Y17FeZr6O36 [P1]
functional: r2SCAN
maximum local moment m_max: 3.28 Bohr magnetons
μ_0M: 0.01 T
energetic preference for ferromagnetism over the lowest-lying alternative ordering: -2 meV per magnetic atom

Cr7(PO4)6 [P-1]
functional: r2SCAN+U
surface oxygen vacancy formation energy: 4.20 eV

YRh4Ge6 [I-42m], B interstitial
functional: r2SCAN
binding energy of a single interstitial B atom: -2.01 eV
excess volume of the cell with one added B atom over the pristine cell: 5.4 Å3
change in total magnetic moment of the cell on adding one B atom: 0.00 Bohr magnetons

LuGa28Al3O48 [P1]
functional: r2SCANh
formation energy from the elements: -2.27 eV atom⁻¹

Cd7ZnTe8 [F-43m], (110) surface
functional: r2SCAN+rVV10
γ_surf: 0.37 J/m2

Sb14Te13S8 [R-3]
functional: HSE06 with spin-orbit coupling
computed VBM–CBM gap: 0.19 eV

Ta27N [I4/mmm], no spin
functional: r2SCAN
volume per atom: 17.6 A^3/atom

ZrPd6Cu [P4/mmm]
functional: r2SCAN
formation energy from the elements: -0.47 eV atom⁻¹

PMW [Fm-3m]
functional: HSE06
formation energy from the elements: -1.87 eV atom⁻¹

LaGaGe [P3m1]
functional: r2SCAN
ρ_calc: 6.56 g/cm3
decomposition energy ΔE_d (compound minus competing phases): -28 meV/atom
cohesive energy per atom: 4.41 eV atom⁻¹
DOS(E_F): 0.17 per eV per atom

Ag2GaBSe4 [I-4]
functional: HSE06
computed minimum vertical gap between the valence and conduction bands: 1.99 eV
computed band gap including spin-orbit coupling: 1.94 eV

SrYF5 [C2/c]
functional: r2SCAN+U, at the ground state's structure
Ce(III) 5d level depth below E_C (est.): 1.68 eV